DFT (PBEsol) run on cubic ZrO₂ (No. 225) (remark: doubtful: it includes the strain energy of another functional's geometry) finished: E_f = -3.49 eV atom⁻¹ [measured: ZrO2 (phase not stated): formation enthalpy = -3.78 eV/atom (298 K)]